Computed values

crystal, symmetry, case, method, remark, result
isolated Sb adatom at the A-type step (square microfacet) of Pt(111), -, -, r2SCAN+rVV10, this method missed its lab check on barriers; the slab's magnetism may be an artefact, "Ed on the upper terrace (hop mechanism) 0.296 eV; ledge diffusion barrier, hopping at the foot of the step 0.664 eV; interlayer hopping barrier Ea, upper step edge → lower terrace 0.617 eV; ES barrier for descent by hopping, E_saddle(step) − E_saddle(terrace) 0.218 eV; downhill exchange barrier at the step, from the upper edge 0.544 eV; EES (exchange), descent saddle relative to terrace saddle 0.145 eV"
"C dangling bond (backed by three C, a C on a Si site of the top layer) with added O near the interface of SiO2 on the polar faces of 4H-SiC (model 4)", -, "interface 1 (SiO₂ on the silicon face, (0001), of 4H-SiC), 1.1 Å into the 4H-SiC", r²SCAN, "one site in one model; the site was built around H, so may be tight; a lower structure may be missing; the defect moves or rebonds away from this site; not checked against measurements", "passivation reaction energy referenced to O₂ molecules, with the Fermi level at midgap of 4H-SiC (negative = exothermic) -1.85 eV; passivation reaction energy (negative if exothermic) from H2O, releasing H2 (Fermi level at mid-gap of 4H-SiC) 0.64 eV"
polar orthorhombic HfO₂, "Pca2₁, no. 29", "V_O-C_O pair, net charge +1, electron spin 1/2, host O sites with 4 bonds to Hf averaging 2.18 Å and 4 averaging 2.18 Å, symmetry close to C1", PBEsol on HSE06 geometries, this charge is never the stable one; the electron may be partly the host's own, spin population summed over all C atoms 0.63 electrons; spin population summed over all Hf atoms 0.12 electrons; spin population summed over all O atoms 0.25 electrons
the reaction Ir(acac)(CO)2* → Ir(CH3C(O)CC(CH3)O)(CO)2* + H* on Ir(211) precovered with 7.7 CO per nm², -, "1.82 nm² cell, acac: acetylacetonate", rev-vdW-DF2, "this method missed its lab check on clean surfaces' barriers; an adsorbed state may be short-lived; it may split as it lands; the barrier may be far too high, as the path may not begin at the reactant's lowest pose", "ETS − EIS, with the adsorbed reactant as initial state 0.74 eV"